DFT results

## Cs2SiS3 (C2/m), uniaxially strained by +3% along [100]
PET-OMat-S (machine-learned potential) results
cell volume per atom: 36 A^3/atom

## Hg3BiI3 (Pm)
DFT (PBEsol) results
cell volume per atom: 39 A^3/atom

## TaMn2In intermetallic (P4/mmm)
DFT (PBEsol) results
electronic density of states near the Fermi level (within about 0.2 eV): 0.923 states/eV per atom
mean Fermi velocity ⟨v_F⟩: 2.204 10⁵ m/s
spin polarisation near the Fermi level: -31.79 %
largest local magnetic moment (spin contribution): 1.706 μB

## TaCo2Al5 intermetallic (I4/mmm), at 6 GPa
DFT-LDA results
electronic density of states near the Fermi level (within about 0.2 eV): 0.182 states/eV per atom